| Compound | Symmetry | measured | Theory | Remark | Formation energy [eV/atom] |
|---|---|---|---|---|---|
| ordered In<sub>0.125</sub>Ga<sub>0.875</sub>Te<sub>0.25</sub>Se<sub>0.75</sub> | P3m1, trigonal | - | BEEF-vdW | - | -0.50 |
| NbMo<sub>3</sub> | P2<sub>1</sub>/m, monoclinic | - | PET-OMat-S (machine-learned potential) | - | 0.27 |
| Ir<sub>3</sub>RuO<sub>8</sub> | Immm, orthorhombic | - | HSE06 | - | -0.82 |
| YRh<sub>3</sub>B<sub>2</sub> | P6/mmm, hexagonal | - | RPA@r2SCAN | - | -0.73 |
| ordered NaIn<sub>0.5</sub>Al<sub>0.5</sub>Se<sub>2</sub> | I-4, tetragonal | - | PET-OMAD-S+D3(BJ) (machine-learned potential) | doubtful: it relaxed to a cell whose proportions differ from the given one's by over 8% | -0.84 |
| Li3MgV2Pd18 | I4mm | - | SevenNet-0 (machine-learned potential) | - | -0.33 |
| Al<sub>7</sub>N<sub>2</sub>P<sub>5</sub> | I-4m2, tetragonal | - | PBEsol | - | -0.64 |
| K2BaPb2Te4 | C2/m | - | AM05 | doubtful: it includes the strain energy of another functional's geometry | -0.92 |
| Ti<sub>4</sub>AuIn<sub>3</sub> | P4/mmm, tetragonal | - | SevenNet-l3i5 (machine-learned potential) | - | -0.25 |
| Cu2ZnGeS3Te | Aem2 | - | PET-OMat-S (machine-learned potential) | - | -0.36 |
| Ni2Cu4SnBi7 | Pm | - | PBEsol | - | 0.07 |
| TaNb<sub>2</sub>WSe<sub>8</sub> | Imm2, orthorhombic | - | PET-OMAD-S (machine-learned potential) | doubtful: it includes the strain energy of another functional's geometry | -0.80 |
| HfPdPb | Pnma, orthorhombic | - | PET-OMat-S (machine-learned potential) | - | -0.23 |
| ordered HgPbS<sub>0.5</sub>Se<sub>1.5</sub> | P3m1, trigonal | - | r2SCAN | - | -0.34 |
| LiAgSi<sub>2</sub> | P-6m2, hexagonal | - | MACE-MPA-0 (machine-learned potential) | - | 0.70 |
| In5N2PAs2 | Imm2 | - | PET-MAD-S 1.6 (machine-learned potential) | - | -0.14 |
| Ge<sub>2</sub>SnSSe<sub>2</sub> | P-3m1, trigonal | - | LDA | doubtful: it includes the strain energy of another functional's geometry | -0.31 |
| La<sub>2</sub>AgHg | Fm-3m, cubic | - | HSE06 | - | -0.44 |
| Cd<sub>5</sub>Cu | Pmmm, orthorhombic | - | r2SCAN | - | 0.05 |
| Sn<sub>2</sub>HgZn<sub>2</sub>Se<sub>5</sub> | R3m, rhombohedral | - | r2SCAN | - | -0.43 |
| TiRh | Pmma, orthorhombic | TiRh (phase not stated): formation enthalpy -143 kJ/mol (calorimetry at 1400 K, high-temperature mixing calorimetry) | r2SCAN+SOC | - | -0.82 |
| RbCuMgS2 | Cmme | - | AM05 | - | -0.95 |
| Ta3W3Cr2 | Immm | - | r2SCAN | - | 0.06 |
| Au8Zn2Ga | C2/m | - | HSE06 | - | -0.15 |